Calculated properties

According to PBEsol, Zr4C2TeSe [P-6m2] has an electronic DOS in a window of about ±0.4 eV centered on the Fermi energy of 0.245 states/eV per atom.

According to r2SCAN, neutral ruthenium on the zinc site in VRu$_{2}$Zn [Fm$\bar{3}$m, #225] (32 atoms/cell) has an electronic DOS in a window of about ±0.4 eV centered on the Fermi energy of 0.663 states/eV per atom, a spin polarization P close to the Fermi level of -0.63 %, a total magnetization of the cell of 2.854 Bohr magnetons and a largest local spin magnetic moment μ$_{spin}$ of 1.239 Bohr magnetons.